Calculated properties

Compound; Symmetry; Case; Method; Result
TiNi₆Si₄; P-6m2, hexagonal; -; r²SCAN+rVV10; density of states within about 0.4 eV of the Fermi energy 0.501 states/eV per atom
LaPdHgGa₂; F222, orthorhombic; -; BEEF-vdW; density of states within about 0.4 eV of the Fermi energy 0.648 states/eV per atom
Hf₅ZrAs₈; I-4, tetragonal; -; r²SCAN+SOC; "density of states within about 0.4 eV of the Fermi energy 0.170 states/eV per atom; Hf₃As₄–Zr₃As₄ mixing energy (I-43d endmembers as reference) -0.037 meV/atom"
Sc₃SiC; Pm-3m, cubic; -; DFT-HSE06; "density of states within about 0.4 eV of the Fermi energy 0.373 states/eV per atom; highest phonon frequency at q = 0 for the cell used in the calculation 605.1 cm-1"
ZrTi; P-6m2; 1 + 1 superlattice; optPBE-vdW; density of states within about 0.4 eV of the Fermi energy 1.359 states/eV per atom
ZrNb₂N₃; R32, rhombohedral; -; rev-vdW-DF2; density of states within about 0.4 eV of the Fermi energy 0.335 states/eV per atom
Si₃As₄; Fd-3m, cubic; -; DFT-HSE06; density of states within about 0.4 eV of the Fermi energy 0.340 states/eV per atom
Cd₂SnS₃; Immm, orthorhombic; -; rev-vdW-DF2; density of states within about 0.4 eV of the Fermi energy 0.117 states/eV per atom
MgAu4Sn; F-43m; -; r²SCAN+rVV10; density of states within about 0.4 eV of the Fermi energy 0.324 states/eV per atom
Ca₄TeSI₂; P2/m, monoclinic; -; r²SCAN+D3(BJ)-ATM+SOC; density of states within about 0.4 eV of the Fermi energy 0.433 states/eV per atom
Mg₂InRu₃Ir₃Sn₃; Imm2, orthorhombic; -; DFT-HSE06; "density of states within about 0.4 eV of the Fermi energy 0.167 states/eV per atom; MgRuIrSn–InRuIrSn mixing energy (F-43m endmembers as reference) -37.45 meV/atom"
Sc₄Zr₂ZnGaC₂; I4/mmm, tetragonal; -; HSE03; "density of states within about 0.4 eV of the Fermi energy 0.294 states/eV per atom; Hill-averaged shear modulus GH 98.43 GPa; VRH-averaged elastic modulus E 231.0 GPa; highest phonon frequency at q = 0 for the cell used in the calculation 577.6 cm-1; Poisson's ratio (Hill) 0.173; isotropic aggregate VP 7.186 km s⁻¹"